Simulation summary

Crystal; Case; Functional; Remark; Formation energy (charge +1) [eV]; Formation energy (charge -1) [eV]
N on O's site in amorphous InGaZnO4; at an O site originally bonded to Ga at 1.92 Å, Zn at 1.94 Å, Zn at 1.99 Å, Zn at 2.06 Å, Fermi level at the conduction band minimum, against ½N2 and ½O2; HISS; "a learned potential made the glass; not checked against measurements, and a related check on crystals missed; one site in one model"; 6.54; 3.33